Relaxed structures from a DFT study of an adatom of Nb on free-standing monolayer 2H-WSe2

They can include metastable forms and reference structures, such as a clean host or a free molecule. Learned potentials proposed many of the starting structures, and made any amorphous part.

A slab (NbSe72W36, charge +1, net moment 2 μB), relaxed in r2SCAN+rVV10:
109
Lattice="19.7951 0 0 -9.8975 17.143 0 0 0 19" pbc="T T F"
Se 6.593 1.905 7.045
Se 9.897 1.904 7.034
Se 13.201 1.905 7.044
Se -1.651 4.753 7.049
Se 4.95 4.754 7.04
Se 8.248 4.757 7.028
Se 11.547 4.757 7.027
Se 14.845 4.754 7.038
Se -3.3 7.618 7.024
Se 0.001 7.614 7.032
Se 3.301 7.618 7.026
Se 6.599 7.614 7.024
Se 9.897 7.613 7.022
Se 13.196 7.614 7.023
Se -4.949 10.477 7.024
Se -1.65 10.48 7.026
Se 1.652 10.479 7.026
Se 4.95 10.477 7.026
Se 8.251 10.473 7.031
Se 11.544 10.473 7.03
Se -6.606 13.338 7.048
Se -3.308 13.342 7.039
Se 0.001 13.339 7.031
Se 3.31 13.342 7.04
Se 9.897 13.324 7.037
Se -1.653 16.194 7.036
Se 1.654 16.194 7.036
Se 0 1.883 7.123
Se 3.3 1.903 7.061
Se 16.494 1.903 7.057
Se 1.652 4.752 7.051
Se 6.607 13.338 7.05
Se -8.275 16.205 7.129
Se -4.965 16.201 7.063
Se 4.966 16.201 7.063
Se 8.277 16.206 7.129
W 3.308 0.03 8.748
W 6.605 0.002 8.712
W 9.898 0.001 8.701
W 13.191 0.003 8.711
W 16.489 0.033 8.746
W 1.682 2.867 8.74
W 4.952 2.859 8.723
W 8.251 2.859 8.701
W 11.545 2.859 8.7
W 14.844 2.859 8.72
W 18.11 2.867 8.736
W 0 5.716 8.71
W 3.307 5.723 8.703
W 6.603 5.714 8.696
W 9.898 5.712 8.692
W 13.192 5.714 8.694
W 16.488 5.723 8.7
W -1.651 8.574 8.691
W 1.652 8.574 8.692
W 4.951 8.571 8.69
W 8.25 8.564 8.69
W 11.546 8.564 8.689
W 14.844 8.571 8.688
W -3.301 11.428 8.694
W 0.001 11.43 8.692
W 3.302 11.428 8.695
W 6.599 11.417 8.699
W 9.898 11.42 8.707
W 13.197 11.417 8.697
W 8.276 14.243 8.728
W 11.521 14.241 8.726
W -4.955 14.287 8.717
W -1.649 14.288 8.7
W 1.651 14.288 8.701
W 4.956 14.288 8.718
W 0.001 0.01 8.821
Se 3.321 1.923 10.418
Se 6.614 1.908 10.377
Se 9.898 1.906 10.367
Se 13.182 1.909 10.376
Se 16.474 1.925 10.416
Se -0.003 2.044 10.449
Se -1.666 4.798 10.378
Se 1.665 4.799 10.38
Se 4.959 4.777 10.372
Se 8.252 4.765 10.363
Se 11.544 4.765 10.362
Se 14.836 4.777 10.37
Se -3.303 7.631 10.359
Se 0 7.632 10.362
Se 3.303 7.631 10.361
Se 6.6 7.619 10.358
Se 9.898 7.614 10.357
Se 13.196 7.619 10.356
Se -4.945 10.468 10.359
Se -1.649 10.478 10.357
Se 1.649 10.478 10.358
Se 4.946 10.469 10.361
Se 8.245 10.457 10.363
Se 11.551 10.457 10.363
Se -6.59 13.3 10.376
Se -3.294 13.327 10.367
Se 0 13.331 10.363
Se 3.295 13.328 10.368
Se 6.592 13.301 10.378
Se 9.898 13.294 10.407
Se -4.922 16.19 10.388
Se -1.641 16.188 10.371
Se 1.642 16.188 10.371
Se 4.925 16.192 10.387
Se -8.172 16.112 10.456
Se 8.177 16.117 10.459
Nb 0.005 -0.001 11.978

A slab (NbSe72W36, charge +2, net moment 3 μB), relaxed in HSE06:
109
Lattice="19.7233 0 0 -9.8616 17.0809 0 0 0 19" pbc="T T F"
Se 0 1.897 7.026
Se 3.294 1.901 6.988
Se 6.575 1.9 6.977
Se 9.862 1.899 6.968
Se 13.149 1.9 6.978
Se 16.43 1.901 6.989
Se -1.649 4.734 6.994
Se 1.648 4.734 6.993
Se 4.933 4.743 6.977
Se 8.219 4.745 6.966
Se 11.504 4.745 6.966
Se 14.79 4.743 6.978
Se -3.289 7.589 6.972
Se -0.001 7.58 6.979
Se 3.288 7.589 6.972
Se 6.575 7.59 6.968
Se 9.861 7.59 6.966
Se 13.147 7.59 6.968
Se -4.933 10.437 6.971
Se -1.645 10.437 6.97
Se 1.645 10.437 6.97
Se 4.932 10.438 6.972
Se 8.22 10.436 6.977
Se 11.502 10.436 6.977
Se -6.586 13.285 6.993
Se -3.296 13.29 6.978
Se 0 13.286 6.97
Se 3.296 13.29 6.979
Se 6.585 13.285 6.994
Se 9.861 13.277 6.988
Se -8.218 16.131 7.026
Se -4.937 16.141 6.993
Se -1.644 16.133 6.971
Se 1.645 16.133 6.972
Se 4.938 16.141 6.994
Se 8.219 16.131 7.027
W 6.583 0.004 8.643
W 9.862 0.002 8.633
W 13.141 0.004 8.644
W 8.222 2.85 8.633
W 11.501 2.85 8.634
W 3.295 5.698 8.643
W 6.58 5.694 8.633
W 9.861 5.693 8.63
W 13.143 5.694 8.634
W 16.427 5.698 8.644
W -1.646 8.539 8.635
W 1.645 8.539 8.635
W 4.933 8.538 8.633
W 8.219 8.534 8.634
W 11.503 8.534 8.633
W 14.79 8.538 8.633
W -3.29 11.386 8.635
W 0 11.387 8.632
W 3.289 11.386 8.635
W 6.574 11.377 8.643
W 13.148 11.377 8.643
W -1.644 14.236 8.635
W 1.643 14.236 8.635
W 0.001 -0.001 8.668
W 3.303 0.029 8.67
W 16.421 0.029 8.672
W 1.678 2.845 8.671
W 18.046 2.845 8.671
W 4.939 2.851 8.651
W 14.784 2.851 8.652
W 0 5.686 8.652
W 9.861 11.376 8.651
W -4.937 14.237 8.651
W 4.937 14.237 8.652
W 8.236 14.205 8.671
W 11.487 14.204 8.67
Se 0.001 1.949 10.329
Se 3.322 1.917 10.338
Se 6.594 1.903 10.305
Se 9.862 1.9 10.297
Se 13.13 1.903 10.306
Se 16.401 1.917 10.339
Se 8.223 4.747 10.296
Se 11.5 4.747 10.297
Se -1.66 4.768 10.315
Se 1.659 4.768 10.315
Se 4.945 4.758 10.305
Se 14.778 4.758 10.306
Se -3.292 7.6 10.301
Se -0.001 7.598 10.301
Se 3.291 7.599 10.3
Se 6.576 7.589 10.297
Se 9.861 7.585 10.296
Se 13.146 7.59 10.297
Se -4.926 10.43 10.3
Se -1.643 10.439 10.296
Se 1.642 10.439 10.296
Se 4.925 10.43 10.301
Se 8.213 10.418 10.306
Se 11.509 10.418 10.305
Se 9.862 13.244 10.338
Se -6.562 13.258 10.314
Se -3.282 13.281 10.301
Se 0 13.283 10.296
Se 3.281 13.281 10.301
Se 6.562 13.259 10.315
Se -8.171 16.104 10.329
Se -4.902 16.133 10.314
Se -1.634 16.131 10.3
Se 1.634 16.131 10.301
Se 4.903 16.133 10.315
Se 8.175 16.105 10.329
Nb 0.002 -0.002 12.034

A slab (NbSe72W36, charge +1, net moment 4 μB), relaxed in HSE06:
109
Lattice="19.7233 0 0 -9.8616 17.0809 0 0 0 19" pbc="T T F"
Se 3.293 1.898 6.992
Se 6.575 1.899 6.98
Se 9.865 1.898 6.973
Se 13.156 1.899 6.985
Se 16.44 1.895 7.005
Se -1.645 4.734 6.994
Se 1.646 4.74 6.986
Se 4.934 4.741 6.976
Se 8.222 4.743 6.969
Se 11.509 4.742 6.972
Se 14.795 4.738 6.984
Se -3.288 7.589 6.974
Se -0.001 7.585 6.976
Se 3.288 7.591 6.967
Se 6.578 7.589 6.966
Se 9.865 7.588 6.968
Se 13.15 7.588 6.972
Se -4.933 10.438 6.975
Se -1.647 10.439 6.971
Se 1.643 10.439 6.968
Se 4.932 10.438 6.967
Se 8.223 10.436 6.975
Se 11.505 10.437 6.98
Se -6.586 13.289 6.997
Se -3.298 13.291 6.983
Se -0.002 13.288 6.971
Se 3.292 13.289 6.976
Se 6.58 13.285 6.986
Se 9.865 13.28 6.991
Se -4.941 16.139 6.997
Se -1.645 16.134 6.975
Se 1.646 16.134 6.975
Se 4.94 16.138 6.995
Se 0.002 1.88 7.05
Se -8.238 16.143 7.059
Se 8.234 16.139 7.051
W 6.582 0.003 8.645
W 9.862 0.001 8.636
W 13.143 0 8.646
W 8.223 2.849 8.636
W 11.506 2.847 8.638
W -3.29 5.698 8.645
W 0.002 5.694 8.649
W 3.295 5.7 8.637
W 6.58 5.694 8.632
W 9.864 5.692 8.632
W 13.148 5.693 8.638
W -4.931 8.539 8.635
W -1.645 8.542 8.635
W 1.646 8.541 8.631
W 4.933 8.539 8.628
W 8.22 8.535 8.631
W 11.506 8.534 8.635
W -3.289 11.387 8.637
W -0.001 11.388 8.631
W 3.287 11.385 8.631
W 6.572 11.377 8.637
W 9.861 11.378 8.65
W 13.15 11.379 8.645
W -1.644 14.236 8.637
W 1.642 14.234 8.635
W 4.932 14.232 8.649
W 3.305 0.03 8.676
W 16.422 0.009 8.68
W 19.714 0.006 8.732
W 14.791 2.847 8.658
W 1.674 2.86 8.665
W 4.938 2.851 8.65
W 18.065 2.855 8.679
W -4.936 14.237 8.656
W 8.223 14.201 8.665
W 11.488 14.202 8.675
Se 3.312 1.922 10.336
Se 6.59 1.903 10.305
Se 9.863 1.898 10.299
Se 13.137 1.898 10.309
Se 16.42 1.908 10.339
Se 8.222 4.747 10.296
Se 11.503 4.746 10.299
Se -1.652 4.775 10.319
Se 1.661 4.775 10.312
Se 4.942 4.758 10.301
Se 14.786 4.755 10.309
Se -3.288 7.6 10.301
Se 0.002 7.602 10.299
Se 3.292 7.6 10.294
Se 6.576 7.591 10.293
Se 9.862 7.586 10.296
Se 13.149 7.59 10.299
Se -4.926 10.431 10.302
Se -1.642 10.44 10.296
Se 1.643 10.439 10.293
Se 4.926 10.43 10.295
Se 8.212 10.421 10.301
Se 11.508 10.422 10.305
Se -6.563 13.259 10.319
Se -3.281 13.282 10.303
Se 0 13.283 10.296
Se 3.28 13.278 10.299
Se 6.558 13.255 10.312
Se 9.853 13.251 10.336
Se -8.158 16.096 10.345
Se -4.903 16.135 10.319
Se -1.635 16.131 10.302
Se 1.635 16.128 10.301
Se 4.901 16.124 10.319
Se 0.018 2.004 10.367
Se 8.136 16.063 10.367
Nb -9.858 17.079 12.034

A slab (NbSe72W36, charge +1), relaxed in HSE06:
109
Lattice="19.7233 0 0 -9.8616 17.0809 0 0 0 19" pbc="T T F"
Se 6.579 1.932 7.519
Se 9.862 1.932 7.501
Se 13.144 1.932 7.519
Se 0.001 2.016 7.465
Se 0 13.248 7.521
Se -1.628 16.114 7.483
Se 1.628 16.114 7.483
Se 3.31 1.849 7.605
Se 16.413 1.85 7.605
Se -1.658 4.718 7.597
Se 1.659 4.718 7.597
Se 4.936 4.759 7.577
Se 8.223 4.796 7.551
Se 11.501 4.796 7.551
Se 14.788 4.759 7.577
Se -3.297 7.58 7.589
Se 0 7.555 7.584
Se 3.298 7.579 7.59
Se 6.595 7.633 7.604
Se 13.129 7.633 7.604
Se 9.862 7.656 7.616
Se -4.955 10.442 7.612
Se -1.651 10.406 7.564
Se 1.652 10.406 7.564
Se 4.955 10.442 7.612
Se -3.297 13.259 7.555
Se 3.297 13.259 7.555
Se -8.085 16.066 7.602
Se -4.91 16.123 7.599
Se 4.911 16.123 7.6
Se 8.085 16.065 7.601
Se 8.263 10.512 7.68
Se 11.461 10.512 7.68
Se -6.602 13.302 7.68
Se 6.602 13.302 7.68
Se 9.862 13.41 7.855
W 9.861 17.069 8.948
W 9.862 0.005 9.143
W 6.654 0.022 9.167
W 13.07 0.021 9.167
W 1.67 2.793 9.238
W 4.957 2.849 9.228
W 14.767 2.849 9.228
W 18.053 2.794 9.238
W 8.228 2.871 9.181
W 11.496 2.871 9.182
W 0 5.658 9.25
W 6.585 5.71 9.237
W 9.862 5.721 9.234
W 13.139 5.71 9.237
W -1.642 8.518 9.241
W 1.642 8.518 9.241
W -3.271 11.377 9.238
W 0 11.366 9.209
W 3.271 11.377 9.238
W -1.629 14.227 9.178
W 1.629 14.227 9.178
W 3.295 5.682 9.252
W 16.429 5.682 9.252
W -4.928 8.536 9.263
W 4.928 8.536 9.263
W 8.221 8.574 9.298
W 11.502 8.574 9.298
W -6.567 11.388 9.314
W 6.568 11.388 9.314
W -4.877 14.219 9.269
W 4.878 14.219 9.269
W -6.509 17.051 9.328
W 6.509 17.052 9.328
W 9.862 11.439 9.397
W -8.095 14.331 9.463
W 8.095 14.331 9.463
Se 0 1.714 10.836
Se 9.862 1.897 10.825
Se 0 13.281 10.847
Se -1.59 16.135 10.829
Se 1.591 16.135 10.829
Se 3.337 1.917 10.918
Se 6.625 1.905 10.857
Se 13.099 1.905 10.857
Se 16.387 1.917 10.919
Se -1.647 4.7 10.902
Se 1.648 4.7 10.903
Se 4.953 4.742 10.9
Se 8.229 4.741 10.88
Se 11.495 4.741 10.88
Se 14.771 4.742 10.9
Se -3.277 7.575 10.915
Se 0 7.564 10.905
Se 3.278 7.575 10.916
Se 6.568 7.585 10.927
Se 9.862 7.587 10.938
Se 13.155 7.585 10.927
Se -4.886 10.422 10.931
Se -1.624 10.423 10.892
Se 1.625 10.423 10.892
Se 4.886 10.422 10.932
Se -3.213 13.275 10.894
Se 3.213 13.275 10.894
Se -4.719 16.15 10.876
Se 4.72 16.15 10.877
Se 8.197 10.443 11.003
Se 11.527 10.443 11.003
Se -6.445 13.236 11.003
Se 6.446 13.236 11.004
Se 9.862 13.389 11.127
Nb 9.863 16.102 11.151
Se -7.481 15.995 11.535
Se 7.483 15.994 11.535

A slab (NbSe72W36, net moment 5 μB), relaxed in HSE06:
109
Lattice="19.7233 0 0 -9.8616 17.0809 0 0 0 19" pbc="T T F"
Se 6.569 1.899 7.042
Se 9.861 1.899 7.031
Se 13.154 1.899 7.042
Se 4.929 4.739 7.042
Se 8.217 4.744 7.031
Se 11.505 4.744 7.031
Se 14.793 4.74 7.042
Se -3.287 7.589 7.032
Se -0.001 7.583 7.039
Se 3.286 7.589 7.032
Se 6.575 7.591 7.031
Se 9.861 7.592 7.031
Se 13.148 7.591 7.031
Se -4.933 10.44 7.033
Se -1.645 10.438 7.03
Se 1.644 10.438 7.03
Se 4.932 10.44 7.032
Se 8.221 10.442 7.042
Se 11.501 10.442 7.042
Se -3.296 13.289 7.039
Se -0.001 13.286 7.03
Se 3.294 13.29 7.039
Se -1.646 16.133 7.032
Se 1.645 16.133 7.032
Se -0.001 1.858 7.148
Se 3.284 1.896 7.065
Se 16.438 1.896 7.065
Se -1.643 4.732 7.057
Se 1.642 4.732 7.056
Se -6.585 13.292 7.056
Se 6.584 13.292 7.056
Se 9.861 13.288 7.065
Se -4.943 16.137 7.056
Se 4.942 16.137 7.056
Se -8.253 16.152 7.148
Se 8.252 16.152 7.148
W 3.312 0.018 8.742
W 6.582 0 8.703
W 9.861 0 8.692
W 13.14 0 8.703
W 16.41 0.018 8.742
W 4.935 2.849 8.715
W 8.22 2.848 8.695
W 11.502 2.848 8.695
W 14.787 2.85 8.715
W 1.672 2.86 8.742
W 18.05 2.859 8.742
W -3.292 5.701 8.703
W -0.001 5.695 8.714
W 3.291 5.701 8.703
W 6.577 5.695 8.695
W 9.861 5.693 8.691
W 13.145 5.695 8.695
W -4.931 8.54 8.692
W -1.645 8.542 8.694
W 1.644 8.542 8.694
W 4.93 8.54 8.692
W 8.217 8.537 8.695
W 11.505 8.537 8.695
W -6.571 11.38 8.703
W -3.287 11.386 8.694
W -0.001 11.387 8.69
W 3.286 11.386 8.694
W 6.57 11.38 8.703
W 9.861 11.381 8.715
W -4.931 14.234 8.714
W -1.643 14.234 8.694
W 1.641 14.234 8.694
W 4.93 14.234 8.714
W 8.221 14.202 8.742
W 11.501 14.203 8.742
W 0 0 8.859
Se 3.311 1.912 10.406
Se 6.588 1.9 10.365
Se 9.861 1.897 10.355
Se 13.134 1.9 10.365
Se 16.411 1.912 10.406
Se 8.221 4.746 10.355
Se 11.501 4.746 10.355
Se -1.659 4.778 10.382
Se 1.658 4.778 10.382
Se 4.939 4.756 10.365
Se 14.783 4.756 10.365
Se -3.29 7.601 10.358
Se -0.001 7.603 10.361
Se 3.289 7.601 10.358
Se 6.574 7.591 10.355
Se 9.861 7.588 10.355
Se 13.148 7.592 10.355
Se -4.924 10.431 10.358
Se -1.642 10.439 10.354
Se 1.641 10.439 10.354
Se 4.923 10.431 10.358
Se 8.212 10.424 10.365
Se 11.51 10.424 10.365
Se -6.554 13.256 10.382
Se -3.278 13.279 10.361
Se -0.001 13.283 10.354
Se 3.277 13.279 10.36
Se 6.553 13.256 10.382
Se 9.861 13.256 10.406
Se -4.896 16.128 10.382
Se -1.635 16.129 10.358
Se 1.634 16.129 10.358
Se 4.895 16.128 10.382
Se 0 2.043 10.477
Se -8.093 16.06 10.476
Se 8.093 16.06 10.476
Nb 0 0.001 11.97

A slab (NbSe72W36, net moment 1 μB), relaxed in HSE06:
109
Lattice="19.7233 0 0 -9.8616 17.0809 0 0 0 19" pbc="T T F"
Se 9.863 1.933 7.536
Se -0.001 2.054 7.462
Se -1.626 16.113 7.517
Se 1.628 16.113 7.517
Se 3.317 1.847 7.635
Se 16.408 1.847 7.635
Se 6.582 1.932 7.554
Se 13.143 1.931 7.555
Se -1.664 4.728 7.621
Se 1.664 4.728 7.62
Se 4.94 4.763 7.607
Se 8.226 4.8 7.587
Se 11.499 4.799 7.587
Se 14.784 4.762 7.608
Se -3.299 7.583 7.619
Se 0 7.559 7.609
Se 3.299 7.583 7.618
Se 6.599 7.638 7.642
Se 13.125 7.638 7.643
Se -1.651 10.405 7.596
Se 1.65 10.405 7.595
Se 0 13.246 7.553
Se -3.294 13.257 7.593
Se 3.293 13.256 7.593
Se -4.902 16.116 7.64
Se 4.905 16.114 7.639
Se 9.862 7.663 7.659
Se -4.954 10.441 7.651
Se 4.953 10.44 7.651
Se 8.267 10.524 7.733
Se 11.457 10.523 7.732
Se -6.595 13.295 7.728
Se 6.593 13.293 7.725
Se -8.07 16.057 7.667
Se 8.08 16.058 7.674
Se 9.862 13.447 7.947
W 0.01 0.045 8.954
W 6.659 0.02 9.202
W 9.863 0.005 9.176
W 13.066 0.018 9.202
W 8.229 2.873 9.215
W 11.495 2.873 9.216
W 0 11.363 9.241
W -1.623 14.223 9.212
W 1.623 14.223 9.212
W 1.665 2.8 9.253
W 18.059 2.8 9.254
W 4.958 2.855 9.257
W 14.767 2.855 9.258
W 0 5.663 9.271
W 3.297 5.687 9.279
W 6.586 5.713 9.271
W 9.862 5.723 9.271
W 13.138 5.712 9.272
W 16.426 5.687 9.28
W -4.924 8.534 9.299
W -1.641 8.517 9.27
W 1.64 8.517 9.27
W 4.924 8.533 9.298
W 8.22 8.577 9.34
W 11.503 8.578 9.34
W -3.265 11.373 9.274
W 3.264 11.372 9.274
W -4.864 14.208 9.314
W 4.865 14.206 9.314
W -6.555 11.382 9.362
W 6.554 11.382 9.362
W -6.483 17.059 9.372
W 6.484 17.061 9.37
W 9.863 11.449 9.452
W -8.038 14.318 9.547
W 8.03 14.307 9.546
Se 0.002 1.721 10.856
Se 3.334 1.927 10.946
Se 6.623 1.907 10.887
Se 9.862 1.897 10.858
Se 13.102 1.906 10.887
Se 16.391 1.925 10.948
Se -1.645 4.7 10.922
Se 1.647 4.7 10.921
Se 4.951 4.745 10.93
Se 8.228 4.742 10.914
Se 11.496 4.742 10.914
Se 14.773 4.744 10.931
Se -3.272 7.573 10.948
Se 0 7.56 10.932
Se 3.272 7.572 10.947
Se -1.62 10.418 10.924
Se 1.62 10.418 10.924
Se -3.197 13.269 10.933
Se 0 13.277 10.882
Se 3.197 13.269 10.932
Se -4.704 16.148 10.919
Se -1.586 16.133 10.862
Se 1.588 16.133 10.862
Se 4.708 16.147 10.919
Se 6.565 7.585 10.963
Se 9.862 7.589 10.977
Se 13.158 7.585 10.964
Se -4.874 10.412 10.971
Se 4.873 10.41 10.971
Se 8.193 10.445 11.048
Se 11.53 10.445 11.05
Se -6.403 13.21 11.068
Se 6.398 13.206 11.071
Nb 9.867 16.119 11.132
Se 9.858 13.403 11.176
Se -7.465 15.967 11.538
Se 7.475 15.964 11.525

A slab (NbSe72W36, net moment 3 μB), relaxed in HSE06:
109
Lattice="19.7233 0 0 -9.8616 17.0809 0 0 0 19" pbc="T T F"
Se 3.293 1.896 7.102
Se 6.57 1.901 7.077
Se 9.865 1.899 7.06
Se 13.161 1.899 7.074
Se 16.451 1.89 7.104
Se -1.64 4.73 7.093
Se 1.646 4.731 7.093
Se 4.931 4.74 7.075
Se 8.219 4.744 7.06
Se 11.509 4.743 7.06
Se 14.797 4.735 7.074
Se -3.287 7.59 7.062
Se 0 7.584 7.069
Se 3.287 7.591 7.061
Se 6.575 7.59 7.061
Se 9.862 7.591 7.06
Se 13.149 7.59 7.06
Se -4.936 10.444 7.064
Se -1.648 10.441 7.06
Se 1.642 10.439 7.059
Se 4.931 10.439 7.061
Se 8.221 10.44 7.075
Se 11.5 10.441 7.076
Se -6.596 13.301 7.099
Se -3.304 13.295 7.074
Se -0.004 13.288 7.06
Se 3.294 13.289 7.069
Se 6.588 13.29 7.093
Se 9.866 13.28 7.101
Se -4.955 16.143 7.099
Se -1.649 16.135 7.064
Se 1.646 16.133 7.062
Se 4.947 16.137 7.093
Se 0.008 1.858 7.192
Se 8.258 16.145 7.192
Se -8.273 16.164 7.224
W 6.582 0.002 8.737
W 9.862 0.001 8.722
W 13.14 0 8.735
W 8.226 2.85 8.726
W 11.506 2.848 8.725
W 14.795 2.847 8.75
W -3.292 5.703 8.734
W 0 5.699 8.748
W 3.294 5.706 8.735
W 6.58 5.696 8.726
W 9.864 5.693 8.721
W 13.148 5.694 8.725
W -4.932 8.541 8.721
W -1.645 8.544 8.723
W 1.644 8.543 8.723
W 4.93 8.54 8.722
W 8.218 8.534 8.726
W 11.506 8.533 8.726
W -6.572 11.381 8.737
W -3.289 11.388 8.725
W -0.003 11.389 8.719
W 3.285 11.385 8.723
W 6.566 11.375 8.735
W -1.645 14.236 8.725
W 1.64 14.234 8.723
W 4.927 14.231 8.748
W 3.319 0.041 8.793
W 16.412 0.013 8.786
W 1.694 2.858 8.778
W 4.939 2.854 8.753
W 18.057 2.862 8.786
W 9.859 11.377 8.752
W -4.937 14.238 8.756
W 8.234 14.184 8.778
W 11.485 14.186 8.793
W 19.69 0.021 8.92
Se 6.596 1.903 10.398
Se 9.866 1.898 10.385
Se 13.136 1.9 10.396
Se 16.415 1.91 10.446
Se 8.224 4.747 10.386
Se 11.504 4.746 10.385
Se -1.66 4.788 10.415
Se 1.663 4.784 10.413
Se 4.944 4.763 10.398
Se 14.785 4.756 10.396
Se -3.291 7.605 10.388
Se 0 7.608 10.392
Se 3.289 7.605 10.39
Se 6.574 7.591 10.385
Se 9.862 7.585 10.386
Se 13.151 7.59 10.385
Se -4.925 10.431 10.389
Se -1.643 10.442 10.384
Se 1.639 10.441 10.383
Se 4.92 10.429 10.39
Se 8.208 10.417 10.398
Se 11.511 10.418 10.398
Se -6.555 13.249 10.423
Se 6.55 13.249 10.413
Se -3.278 13.281 10.394
Se -0.002 13.284 10.384
Se 3.273 13.277 10.392
Se -4.889 16.133 10.423
Se -1.633 16.131 10.389
Se 1.632 16.129 10.388
Se 4.886 16.124 10.415
Se 3.325 1.927 10.456
Se 0.002 2.065 10.513
Se 9.855 13.238 10.456
Se 8.076 16.047 10.512
Se -8.034 16.025 10.591
Nb -0.003 0.004 11.941

A slab (NbSe72W36, charge -1), relaxed in r2SCAN+rVV10:
109
Lattice="19.7951 0 0 -9.8975 17.143 0 0 0 19" pbc="T T F"
Se -0.045 2.123 7.414
Se 3.334 1.851 7.647
Se 6.617 1.933 7.584
Se 9.907 1.934 7.585
Se 13.199 1.925 7.611
Se -1.685 4.763 7.649
Se 1.672 4.77 7.618
Se 4.964 4.784 7.627
Se 8.261 4.813 7.628
Se 11.544 4.809 7.634
Se -0.006 7.6 7.631
Se 3.31 7.623 7.641
Se -1.659 10.445 7.631
Se 1.654 10.449 7.632
Se -3.298 13.302 7.626
Se 0.002 13.294 7.595
Se 3.304 13.305 7.649
Se -8.039 16.098 7.61
Se -1.62 16.169 7.563
Se 1.646 16.168 7.57
Se 16.468 1.828 7.68
Se 14.836 4.769 7.651
Se -3.317 7.612 7.654
Se 6.624 7.67 7.678
Se 9.895 7.69 7.702
Se 13.171 7.66 7.685
Se -4.972 10.472 7.686
Se 4.967 10.481 7.698
Se -6.606 13.324 7.742
Se -4.896 16.172 7.671
Se 4.948 16.157 7.705
Se 8.283 10.571 7.787
Se 11.491 10.562 7.769
Se 6.598 13.335 7.764
Se 8.205 16.114 7.813
Se 9.878 13.521 8.015
W 0.203 0.156 8.919
W 6.692 0.022 9.245
W 9.906 0 9.229
W 1.634 2.825 9.23
W 13.126 0.006 9.262
W 18.131 2.82 9.273
W 4.982 2.868 9.275
W 8.259 2.878 9.258
W 11.542 2.878 9.269
W 14.832 2.858 9.309
W 0.003 5.694 9.288
W 3.309 5.716 9.295
W 6.607 5.734 9.305
W 9.901 5.742 9.316
W 13.188 5.727 9.319
W 16.481 5.714 9.32
W -1.65 8.548 9.306
W 1.642 8.549 9.301
W -4.942 8.562 9.34
W 4.935 8.559 9.336
W -3.279 11.412 9.312
W -0.003 11.403 9.283
W 3.266 11.406 9.324
W -4.879 14.253 9.344
W -1.628 14.269 9.257
W 1.623 14.271 9.266
W 8.246 8.609 9.385
W 11.544 8.609 9.382
W -6.58 11.418 9.394
W 6.554 11.429 9.425
W 4.882 14.232 9.386
W -6.521 17.085 9.391
W 6.526 17.115 9.433
W 9.901 11.498 9.496
W -8.036 14.399 9.562
W 7.977 14.28 9.654
Se 0.014 1.744 10.883
Se 3.322 1.933 10.938
Se 6.633 1.916 10.927
Se 9.897 1.903 10.91
Se 13.16 1.908 10.942
Se -1.641 4.722 10.949
Se 1.653 4.708 10.928
Se -0.008 13.318 10.934
Se -1.593 16.187 10.911
Se 1.598 16.187 10.921
Se 16.479 1.929 10.996
Se 4.958 4.757 10.954
Se 8.252 4.759 10.955
Se 11.539 4.758 10.966
Se 14.833 4.758 10.981
Se -3.284 7.602 10.992
Se -0.001 7.583 10.965
Se 3.276 7.591 10.979
Se 6.584 7.608 11.005
Se 9.896 7.618 11.023
Se 13.205 7.613 11.009
Se 1.615 10.445 10.971
Se 4.874 10.427 11.023
Se -4.896 10.45 11.012
Se -1.631 10.452 10.966
Se -3.215 13.315 10.974
Se 3.189 13.305 10.993
Nb 9.886 16.145 11.009
Se -4.734 16.201 10.954
Se 4.739 16.195 10.984
Se 8.224 10.485 11.097
Se 11.572 10.487 11.093
Se -6.431 13.261 11.099
Se 6.363 13.207 11.192
Se 9.907 13.465 11.208
Se -7.52 16.025 11.573
Se 7.532 15.998 11.586
